Simulation summary

α-aluminium oxide, Zr-Zr pair (ZrAl–ZrAl), charge +1, spin 1/2, about D3 symmetry, nucleus: Al with 6 O at 1.81 to 2.00 Å, 2.93 Å from the atom with the most spin, mean of 6 alike by r2SCAN on HSE06 geometries (remark: the isotropic part lacks core polarization) → isotropic ²⁷Al HFCC 3.06 MHz, ²⁷Al anisotropic hyperfine constant b (A∥ = a + 2b) 0.39 MHz
H_i in a-In-W-Zn-O (In:W:Zn = 3:1:2), model 5 (155 atoms/cell) by HSE06 (relaxed in HSE06) + transition-state theory with r2SCAN prefactors (remark: a learned potential made the glass; the activation energy is too high, to judge by measurements on In-Ga-Zn oxides) → Ea(D) of the defect (q = +1, 100–400 °C) 1.18 eV, log D0 (base 10, D0 in cm²/s) from the Arrhenius relation D = D0 exp(-Ea/kT), q = +1, 100 to 400 °C -2.0
GaN (gallium(III) nitride), Mn-vacancy pair (MnGa–VN), charge +2, spin 3/2, about Cs symmetry, nucleus: Ga with 4 N at 1.93 to 1.95 Å, 3.24 Å from the atom with the most spin, mean of 2 alike by DD-PBE0 on HSE06 geometries (remark: may be spin-contaminated) → ⁶⁹Ga quadrupole coupling constant -6.59 MHz, Voronoi atomic spin population ρ 0.014 electrons
amorphous multicomponent oxide with In, Ga and Zn cations in a mole ratio of 1:3:2, O atom (bonded to 2 Ga and 1 Zn at 1.81 to 2.01 Å), defect-free quenched configuration #6 by HSE06 on r2SCAN geometries (remark: such values missed their lab check; a learned potential made the glass) → ¹⁷O C_Q 6.35 MHz
scission of surface-bound CH3OH into surface-bound CH3 and OH on Ir(100) by RPBE//rev-vdW-DF2 → barrier height from the adsorbed reactant to the transition state 1.69 eV, transition-state energy relative to the gas-phase reactant 1.56 eV
monoclinic ZrO2 (P21/c), Ca on Zr's site, charge -1, spin 1/2, about C1 symmetry, nucleus: Zr with 7 O at 2.03 to 2.31 Å, 4.55 Å from the atom with the most spin by r2SCAN on HSE06 geometries (remark: this charge is never the stable one; the isotropic part lacks core polarization; in a test radical the isotropic part was over 25% off the all-electron value) → ⁹¹Zr dipolar hyperfine term T (A∥ = a_iso + 2T) -0.47 MHz
α-quartz SiO2(10-10) with 7.6 vicinal silanols per nm², etch step (*O)3Si(OH) + H2O(g) → (*O)2Si(OH)2 + *OH (H2O breaking the Si-O back bond), A_cell = 1.31 nm² by r2SCAN+rVV10 → change in outward dipole moment per cell from the initial surface to the adsorbed products 0.20 e Å
a single Cl adatom on Mo(211) by DFT-PBEsol (remark: the same calculation in r2SCAN+rVV10 missed its lab check on barriers) → adatom migration barrier for hopping in the most favourable direction 0.516 eV, activation energy for adatom hopping in the second easiest direction 0.630 eV
Al(CH3)2Cl* dissociation to Al(CH3)2* and Cl* on the Al/Ni-terminated NiAl(110) surface at a preadsorbed CH2CHCH2 coverage of 3.2 nm⁻², slab cell with a surface area of 0.94 nm² by optB88-vdW//rev-vdW-DF2 (remark: the same calculation in rev-vdW-DF2 missed its lab check on clean surfaces' barriers; the saddle has no imaginary mode on a rigid slab) → barrier height from the adsorbed reactant to the transition state 0.53 eV, transition-state energy relative to the gas-phase reactant -0.62 eV, change in apparent activation energy relative to the clean surface, both measured from the gas phase 0.33 eV
amorphous indium gallium oxide with an atomic In:Ga ratio of 2:1, hydroxyl's O at interstitial H (charge -1; with two electrons trapped on metals) by r2SCAN ΔSCF (remark: a learned potential made the glass; without the cell's charged background, about 0.2 eV higher per unit of positive charge; most sites may ionize in a larger cell; some sites aren't minima in HSE06; some sites include a lasting rearrangement of the glass; most sites are probably less stable than at charge +1) → mean O 1s binding energy of 33 sites minus that of all O atoms in the defect-free film 1.11 eV, minimum ΔEB(O 1s) over 33 sites, referenced to the mean for O in the defect-free film 0.23 eV, O 1s BE shift vs. the defect-free film's O mean (highest of 33 sites) 2.07 eV, average O 1s binding energy shift of the 5 O atoms coordinated by 2 In, with respect to the O average in the defect-free film 0.80 eV, O 1s core-level binding energy shift relative to the O average in the defect-free film, averaged over the 10 sites bonded to 2 In and 1 Ga 1.38 eV, average O 1s binding energy shift of the 14 O atoms coordinated by 3 In, with respect to the O average in the defect-free film 0.99 eV
clean GaAs(110) surface, etch step *GaCl + Cl2(g) → *GaCl-Cl + Cl (on 1 As), where Cl is shared with Ga (Cl2 splitting its Cl-Cl bond; once the site has reacted with 1 Cl2), A_cell = 1.35 nm² by RPBE//r2SCAN+rVV10 (remark: not checked against measurements) → energy change on adsorption of the intact reactant (negative if bound) -0.03 eV, ΔE (separated reactants → product) -1.44 eV
amorphous indium gallium oxide with an atomic In:Ga ratio of 3:1, In atom (bonded to 4 O at 2.00 to 2.17 Å), defect-free quenched configuration #5 by HSE06 on r2SCAN geometries (remark: such values missed their lab check, which had only other elements; a learned potential made the glass) → C_Q (e²qQ/h) of ¹¹⁵In -327 MHz
amorphous Ga2O3, Ga atom (bonded to 4 O; 3.08 Å from the defect) at an O vacancy holding one H (charge -1; as H on metal; the missing O was bonded to 3 Ga; nearest metals Ga at 1.4 Å, Ga at 1.5 Å, Ga at 2.6 Å, Ga at 2.8 Å and Ga at 3.4 Å) by DFT-r2SCAN (remark: not checked against measurements; a learned potential made the glass; the structure isn't a minimum in HSE06; metals trap two of the electrons; without the cell's charged background, about 0.2 eV higher per unit of positive charge; with the core hole its sign may differ) → initial-state ΔBE(Ga 1s) vs. the Ga mean in the defect-free film 0.18 eV, Ga 1s binding energy shift in the initial-state approximation, relative to the same atom without the defect -0.19 eV
gaseous SiF(NH2), name: amidofluorosilicon by G0W0@ωB97X-D3(BJ)//ωB97X-D3(BJ) → ionisation energy of occupied level 7, counted from the highest, degenerate levels grouped 18.4 eV
amorphous multicomponent oxide with In, Ga and Zn cations in a mole ratio of 1:2:1, Ga atom (bonded to 5 O; to 4 O without the defect; 2.26 Å from the defect) at interstitial H (charge -1; as a hydroxyl; nearest metals Ga at 2.3 Å, Ga at 2.3 Å, Zn at 2.8 Å, Zn at 3.0 Å and In at 3.0 Å) by DFT-r2SCAN (remark: such values missed their lab check; a learned potential made the glass; metals trap two of the electrons, and in HSE06 such forms are almost never as stable as charge +1; includes a lasting rearrangement of the glass) → C_Q (e²qQ/h) of ⁷¹Ga -12.8 MHz, asymmetry parameter η of the electric field gradient tensor 0.33
Co (cobalt metal) (Fm-3m, No. 225), Cu_Co-O_i pair, 108-site supercell, pair separation 2.00 Å, 4 common host neighbors, O coordinated by 5 Co by RPBE on rescaled r2SCAN geometries (remark: not checked against measurements) → E_bind (> 0 attractive, < 0 repulsive) -0.096 eV